Task: estimate the PBE0-D3(BJ)//ωB97X-D3(BJ) result for the Cl⁻ + CuCl⁺ ion-pair channel of gas-phase CuCl2 under electron impact (remark: not checked against measurements).
Answer: minimum energy thermochemically required for the reaction at 0 K 9.18 eV